r2SCAN+rVV10 predicts that H2 adsorbed on a full inhibitor layer of butylphosphonic acid (bound by BuPO3H2 + OH* → PC4H10O3* + H2O; 3.4 per nm²) on amorphous SiO₂ with 4.1 OH/nm² (surface cell area 1.45 nm²) (remark: this method missed its lab check on layers' densities and losses; one patch of a glass that a learned potential made; the slab has a lower form) has a molecular adsorption energy, E(surface + molecule) − E(surface) − E(molecule) of -0.11 eV. r2SCAN+rVV10 gives 2H-WSe₂:As (P63/mmc, [As] = 6.7×10²⁰ cm⁻³, 2.08% of Se sites) (undoped r2SCAN+rVV10 cell shape and volume, layered bulk with periodically placed neutral dopants) (remark: not checked against measurements; rough, as the carriers share unlike valleys) a mean lattice strain Δa/a on cell relaxation of -0.126 %, a stress-free strain along c of -0.666 %, a basal-plane strain upon cell relaxation of 0.143 %, a doping-induced linear strain coefficient β (ε = βN) of -1.88 Å3 and a theoretical strain-only band gap change ΔE_g on doping of -0.033 eV. LDA predicts that rutile TiO2 with 2 Te for Ti in 8 formula units (one quasi-random cell, stress-free, space group Cm, the ideal rutile cell's axes a ≤ b, single domain at 0 K and fixed strain) (remark: the same calculation in r2SCAN+rVV10 missed its lab check; the cell is polar, so this may be a frozen ferroelectric's response; undoped rutile TiO2 comes out much too soft) has a minimum eigenvalue of the total (electronic + ionic) dielectric tensor of 109, an intermediate principal value of the static permittivity tensor of 156 and a largest eigenvalue of the static dielectric tensor of 221. ωB97M-V//ωB97X-D3(BJ) predicts that the gas-phase dissociative electron attachment e⁻ + ZrF3(NMe2) → ZrF3 + NMe2⁻ (remark: not checked against measurements) has a thermochemical reaction threshold ΔE(0 K) of 3.38 eV. LC-ωPBE-D3(BJ)/SMD//B3LYP-D4 predicts that the aqueous cleavage of the Si-Si bond of SiF-Si at a corner of a ten-atom cage cut from silicon and capped with H, as on a (111) face (a cluster model of silicon) by F⁻ (3 additional explicit water molecules, 1 M etchant, associative mechanism) (remark: this method missed its lab check; rough, as its top isn't a saddle; B3LYP-D4 and ωB97M-V disagree, so the saddle may be misplaced) has a maximum Gibbs energy rise from the reactants or any minimum to a later transition state at 25 °C of 103.5 kJ/mol and a log10 of the Eyring rate constant per bond (s⁻¹) at 25 °C and 1 M etchant of -5.3. r2SCAN with HSE06 band edges + a hydrogenic model with r2SCAN's band mass predicts that interstitial Na (Naᵢ) in zinc oxide (under the most favourable growth conditions for the dopant, Δμ_Na = -0.66 eV relative to the elemental phase) (remark: a lower state may be missing; not checked against measurements) has a defect formation energy of the 0 charge state for E_F at the valence band edge of 1.75 eV. r2SCAN+rVV10 predicts that the reaction [C2H3O2]* + Ru(cymene)(chd) → [C2H3O2]Ru(cymene)* + chd (Ru(cymene)(chd) = (1,3-cyclohexadiene)(p-cymene)ruthenium) at a full inhibitor layer of acetic acid (bound by AcOH → C2H3O2* + ½ H2; 7.6 per nm²), less one molecule per cell, on Ru (0001), bare (surface cell area 1.57 nm²) (remark: a spectator ligand has slipped on or left its metal; an unconfirmed saddle) has a r‡(Ru–O) for the reacting atoms of 2.12 Å, a reacting Ru-C distance at the transition state, shortest of 4 of 2.18 Å and a longest reacting Ru–C bond distance in the transition-state structure, of 4 of 3.04 Å. r2SCAN+rVV10 gives polar orthorhombic (Pca21) ZrO2 with Lu on 12.5% of the cation sites and Ta on 12.5% of the cation sites (stress-free, one quasi-random Zr24Lu4Ta4O64 cell, single domain, axis 1 the long one and 3 along the polarization as counted from fluorite) (remark: not checked against measurements) an elastic tensor component C44 of 86 GPa, an elastic tensor component C55 of 86 GPa and an elastic tensor component C66 of 124 GPa. r2SCAN ΔSCF on r2SCAN+rVV10 geometries gives a Si atom (in C3H9Si; bonded to 3 C, and to O of the surface) of reacted SiMe3Cl (split into C3H9Si (on O) and Cl (on Hf)) on clean m-HfO₂(001) (adsorbed at a surface density of 0.95 × 10¹⁴ per cm²) (remark: its lab check passed, but had no case like this; the surface is metastable, as it has a lower form; other products may be lower) a Si 2p3/2 BE (vs. E_vac of the adsorbate-free surface, one-point calibration to experiment) of 106.18 eV. r2SCAN gives a gallium–arsenic divacancy (V_Ga–V_As) in CuAu-I ordered In₀.₅Ga₀.₅As (alternating In and Ga (001) planes (real alloy largely random), charge state -2) (remark: such values missed their lab check; one k-point can split like atoms by about 0.3 eV) an average change in arsenic 3d binding energy from its perfect-crystal value for 2 atoms 2.8 Å from the defect center (initial-state approximation) of -0.98 eV, an initial-state shift in As 3d core-electron binding energy (ΔCEBE) from its perfect-crystal value, for a single atom 3.0 Å from the defect center of -1.07 eV, an average change in arsenic 3d binding energy from its perfect-crystal value for 2 atoms 4.1 Å from the defect center (initial-state approximation) of -0.26 eV and an average change in arsenic 3d binding energy from its perfect-crystal value for 2 atoms 4.3 Å from the defect center (initial-state approximation) of -0.16 eV. r2SCAN gives a substitutional chlorine impurity (Cl_O) in amorphous In-Ga-Zn-O of composition In:Ga:Zn = 2:2:1 (charge +1, as a chloride ion, with Cl bonded to Ga at 2.24 Å, Zn at 2.32 Å, Ga at 2.57 Å) (remark: a learned potential made the glass) a highest harmonic frequency from a partial Hessian of the defect atoms only of 319 cm^-1 and a Bader charge on that Cl atom of -0.62 e. RPBE//r2SCAN+rVV10 gives the reaction HCl(g) → HCl(surface, split or whole) on (111)-oriented bixbyite-phase Y₂O₃ with HCl adsorbed on its previously bare surface at an areal density of 3.1 nm⁻² (1.94 nm² supercell) (remark: not checked against measurements; a rebuilt layer, which a real surface needn't reach) a mean energy of reaction for building up this coverage from zero of -2.02 eV and a mean ΔE_rxn from 1.5 nm⁻² up to this coverage of -1.44 eV.